Simulation summary

Task: estimate the DFT-PBEsol result for the H_i^0 defect in ordered CoGe0.25Si0.75 (No. 146) (32-atom simulation cell, with respect to the elemental phases).
Answer: formation energy E_f 0.57 eV

Q: What does PBE+D3(BJ) give for the Al_P^0 defect (site 2 of 2) in ordered AlP0.5As0.5 (No. 160) (32-atom simulation cell, with respect to the elemental phases) (remark: doubtful: it includes the strain energy of another functional's geometry)?
A: The formation energy E_f is 4.08 eV.

Q: What does DFT-PBEsol give for a neutral Nb-on-Ta antisite in TaNbN (P3m1) (27-atom cell, from the pure elements)?
A: The formation energy E_f is -0.04 eV.

Q: What does DFT (LDA) give for the O_i^0 defect in MgO (magnesium oxide) (Mg-rich environment, 54 atoms per supercell) (remark: doubtful: it includes the strain energy of another functional's geometry)?
A: The formation energy E_f is 8.12 eV.

Task: estimate the MACE-MPA-0 (machine-learned potential) result for the V_Sb^0 defect (next to 4 Ga) in Ga2InSb3 (No. 119) (30-atom simulation cell, with respect to the elemental phases) (remark: doubtful).
Answer: formation energy E_f 2.53 eV

Task: estimate the PBE+D3(BJ) result for the V_H^0 defect (site 1 of 2) in hexagonal H4NF (36-atom simulation cell, with respect to the elemental phases) (remark: doubtful: it includes the strain energy of another functional's geometry).
Answer: formation energy E_f 3.09 eV

Q: What does DFT-PBEsol give for the N_i^0 defect in ordered Sc0.25In0.5Al0.25N (No. 65) (32-atom simulation cell, with respect to the elemental phases)?
A: The formation energy E_f is 2.88 eV.

Q: What does SevenNet-l3i5+D3(BJ) (machine-learned potential) give for the Ga_Cu^0 defect in ordered CuAl0.5Ga0.5O2 (No. 164) (32-atom simulation cell, with respect to the elemental phases)?
A: The formation energy E_f is -0.34 eV.

Q: What does DFT-PBE give for the Ti_Ru^0 defect in CsCl-type RuTi (Ti-rich environment, 32 atoms per supercell)?
A: The formation energy E_f is 0.35 eV.

Q: What does MACE-MPA-0 (machine-learned potential) give for a neutral Ga vacancy in In2GaAlP4 (P-42m) (32-atom cell, from the pure elements)?
A: The formation energy E_f is 3.14 eV.

Q: What does PBE+D3(BJ) give for a neutral Mo vacancy in TiMoS2Se2 (P3m1) (24-atom cell, from the pure elements)?
A: The formation energy E_f is 5.48 eV.

Task: estimate the DFT-PBEsol result for the O_i^0 defect in Sc2YLaO6 (No. 146) (30-atom simulation cell, with respect to the elemental phases).
Answer: formation energy E_f 0.35 eV

Q: What does DFT-PBEsol give for the Al_i^0 defect in ordered Ga0.5Al0.5As (No. 156) (biaxially strained by -0.8% in the (0001) plane, supercell of 36 atoms, pure-element chemical potentials)?
A: The formation energy E_f is 1.94 eV.

Q: What does TPSS give for the Be_As^0 defect in ordered KBeAs0.5P0.5 (No. 187) (24-atom simulation cell, with respect to the elemental phases) (remark: doubtful: it includes the strain energy of another functional's geometry)?
A: The formation energy E_f is 4.86 eV.

Task: estimate the DFT-r2SCAN result for the V_Mo^0 defect in Mo2Zr (No. 141) (24-atom supercell at -0.8% equibiaxial strain parallel to (001), Mo-rich growth conditions).
Answer: formation energy E_f 3.39 eV

Q: What does r2SCAN+D3(BJ) give for the Ti_Sr^0 defect in SnTiSr2O6 (No. 87) (30-atom simulation cell, with respect to the elemental phases) (remark: doubtful: it includes the strain energy of another functional's geometry)?
A: The formation energy E_f is 3.03 eV.

Q: What does optB88-vdW give for the As_i^0 defect in B3Al3P5As (No. 25) (24-atom simulation cell, with respect to the elemental phases) (remark: doubtful: it includes the strain energy of another functional's geometry)?
A: The formation energy E_f is 3.74 eV.

Q: What does DFT-PBE give for the Ti_Al^0 defect (site 1 of 4) in Al5Ti3 (No. 47) (Ti-rich environment, 32 atoms per supercell) (remark: doubtful: it includes the strain energy of another functional's geometry)?
A: The formation energy E_f is 0.15 eV.

Q: What does DFT-PBE give for the V_Rh^0 defect (site 1 of 2) in PbRh6Ge (No. 187) (24-atom simulation cell, with respect to the elemental phases)?
A: The formation energy E_f is 0.83 eV.

Task: estimate the MACE-MPA-0 (machine-learned potential) result for the V_W^0 defect in ordered W0.5Mo0.5Se1.5Te0.5 (No. 156) (24-atom simulation cell, with respect to the elemental phases) (remark: doubtful: it includes the strain energy of another functional's geometry).
Answer: formation energy E_f 2.72 eV

Task: estimate the DFT-PBEsol result for the Se_Pb^0 defect (next to 6 S) in CdPb2S2Se (No. 156) (24-atom simulation cell, with respect to the elemental phases).
Answer: formation energy E_f 1.80 eV

Task: estimate the PET-MAD-S 1.6 (machine-learned potential) result for a neutral Sn vacancy in SnSi7 (Pm) (under -1% of biaxial strain in the (001) plane ({10-10} on the underlying hexagonal axes), 32-atom cell, Sn-rich).
Answer: formation energy E_f 2.59 eV

Q: What does PET-OMat-S (machine-learned potential) give for the Al_In^0 defect (site 2 of 2) in AlInBN3 (No. 8) (36-atom simulation cell, with respect to the elemental phases)?
A: The formation energy E_f is -3.04 eV.

Q: What does SCAN give for the V_Hf^0 defect (next to 6 Se) in HfSSe (No. 187) (24-atom simulation cell, with respect to the elemental phases) (remark: doubtful: it includes the strain energy of another functional's geometry)?
A: The formation energy E_f is 5.17 eV.

Q: What does modified Tersoff (force field) give for a neutral Si interstitial in hexagonal diamond Si (P63/mmc) (36-atom cell, from the pure elements)?
A: The formation energy E_f is 2.75 eV.

Q: What does DFT-PBEsol give for the O_i^0 defect in Al4CuIr (No. 97) (24-atom simulation cell, with respect to the elemental phases)?
A: The formation energy E_f is -4.11 eV.

Task: estimate the DFT-PBE result for the Ca_Sr^0 defect in CaSrPBr (No. 123) (32-atom simulation cell, with respect to the elemental phases) (remark: doubtful: it includes the strain energy of another functional's geometry).
Answer: formation energy E_f -0.20 eV

Task: estimate the PET-MAD-S 1.6 (machine-learned potential) result for the V_Zr^0 defect in TaZrC2 (No. 166) (28-atom simulation cell, with respect to the elemental phases).
Answer: formation energy E_f 6.29 eV

Q: What does DFT-r2SCAN give for the Co_Ir^0 defect in NiCoIrSi6 (No. 44) (36-atom simulation cell, with respect to the elemental phases) (remark: doubtful: it includes the strain energy of another functional's geometry)?
A: The formation energy E_f is 0.43 eV.

Q: What does PET-OMAD-S (machine-learned potential) give for a neutral Si vacancy in WGeSi (C2/m) (36-atom cell, from the pure elements)?
A: The formation energy E_f is 2.16 eV.

Q: What does DFT-PBE give for the Zn_Sn^0 defect in stannite CZTS (32-atom simulation cell, with respect to the elemental phases)?
A: The formation energy E_f is -0.06 eV.

Task: estimate the PET-OMat-S (machine-learned potential) result for the V_Hf^0 defect in ordered Hf0.25Zr0.25Ti0.5N (No. 47) (32-atom simulation cell, with respect to the elemental phases).
Answer: formation energy E_f 3.60 eV